a-TiO2, reaction Ti-O + CH3OH → Ti-OCH3 + H-O of one molecule with one Ti-O bond, attack at the Ti of one TiO6 unit, 1.95 Å bond taken as typical, leaving O shared by 3 Ti at 107° and 135° to this bond / r2SCAN+rVV10 (remark: a learned potential made the glass; other bonds change too; rough, as the saddle's unstable mode wasn't resolved; the attacked bond doesn't fully break; a higher saddle may lie on the way) / ΔZPE‡ relative to the separated gas molecule and glass host: 0.11 eV
amorphous SnO2, reaction Sn-O + H2O → Sn-OH + H-O of one molecule with one Sn-O bond, at one 2.22 Å bond picked as typical, with the attacked Sn bonded to 7 O, and the leaving O to 3 Sn at angles of 113° and 139° to the bond / r2SCAN+rVV10 (remark: a learned potential made the glass; the attacked bond doesn't fully break) / ΔZPE‡ relative to the separated gas molecule and glass host: 0.12 eV
a-As2Se3, reaction As-As + HF → As-F + H-As of one molecule with one As-As bond, chosen typical bond 2.46 Å, attacked As 2×Se + 1×As, leaving As 2×Se + 1×As at 88°, 105° to the bond / r2SCAN+rVV10 (remark: a learned potential made the glass; the highest of 2 saddles) / ΔZPE‡ relative to the separated gas molecule and glass host: -0.06 eV
a-InGaZnO4, reaction In-O + H2S → In-SH + H-O of one molecule with one In-O bond, one representative scissile bond (2.12 Å), attacked In centre bound to 5 O, leaving-group O bound to 4 In at 90°, 99° and 117° to the scissile bond / r2SCAN+rVV10 (remark: a learned potential made the glass; other bonds change too; the attacked bond doesn't fully break) / ΔZPE‡ relative to the separated gas molecule and glass host: 0.05 eV / ΔZPE of reaction (vs. free molecule + bare glass): 0.18 eV